First-principles data

We ran ωB97M-V//ωB97X-D3(BJ) on the gas-phase dissociation PdF(hfac)⁺ → Pd(hfac)⁺ + F (hfac: hexafluoroacetylacetonato) (remark: not checked against measurements) and found that its dissociation energy at 0 K is 2.12 eV.

We ran r2SCAN+rVV10 on an Al atom (in C2H6AlO; bonded to O and C, and to 2 O of the surface) of the adsorbed product of the step O-AlMe2* + H2O2 → O-AlMe(OMe)* + H2O (earlier: AlMe3 monomer binds at O-H and loses Me as CH4) on hydroxylated α-Al2O3(0001), with 15.3 bridging OH per nm² (coverage 0.73 per nm²) (remark: the product may have lower forms) and found that its length of the Al–O bond is 1.76 Å, its length of the Al–C bond is 1.97 Å, its minimum Al–O bond distance to the substrate is 1.77 Å, its longest adsorbate–surface Al–O bond is 1.85 Å and its height above the topmost non-hydrogen atom of the adsorbate-free surface is 1.4 Å.

We ran PBEsol ΔSCF on r2SCAN+rVV10 geometries on an N atom (bonded to C and W) of intact adsorbed W(NtBu)2(NMe2)2 on bare (0001)-oriented β-Si3N4 surface (coverage 0.67 per nm²) (remark: its lab check passed, but had no case like this; the surface is metastable, as it has a lower form; partly dissociated, with a bond stretched by over 18%; less sure, as electrons probably drifted into a level that the hole pulls down) and found that its BE(N 1s) relative to E_vac of the surface prior to adsorption (single-line experimental calibration) is 403.47 eV and its N 1s BE shift from the substrate signal is 0.65 eV.

We ran transition-state theory on ωB97M-V//r2SCAN+rVV10 on the reaction O-Ti(OtBu)3* + H2O → O-Ti(OH)(OtBu)2* + tBuOH (co-reactant's ligand exchange; following O-H* + Ti(OtBu)4 → O-Ti(OtBu)3* + tBuOH; the grafted Ti is bonded to one O and one OH of the surface) on anatase TiO2(001) surface hydroxylated with 4.7 singly coordinated (terminal) OH per nm² (1.28 nm² cell) (remark: r2SCAN+rVV10 missed its lab check on barriers; the products lie above the transition state) and found that its log10 of the reaction rate per free site in s⁻¹ from the gas at 1 Torr and 100 °C is 3.7, its log10 of the reaction rate per free site in s⁻¹ from the gas at 1 Torr and 200 °C is 3.3, its log10 of the reaction rate per free site in s⁻¹ from the gas at 1 Torr and 300 °C is 3.0, its log10 of the reaction rate per free site in s⁻¹ from the gas at 1 Torr and 400 °C is 2.8, its log10 k (s⁻¹) for barrier crossing from the adsorbed state, 100 °C is 7.5 and its log10 k (s⁻¹) for barrier crossing from the adsorbed state, 200 °C is 8.6.